First-principles data

According to MACE-MPA-0 (machine-learned potential), a NiVSi(110) slab (F-43m) (7.7 Å film) has an E_surf of 1.95 J/m².
At the LDA level, NbSSe (P-6m2) (remark: doubtful) shows a density of states within about 0.4 eV of the Fermi energy of 0.704 states/eV per atom.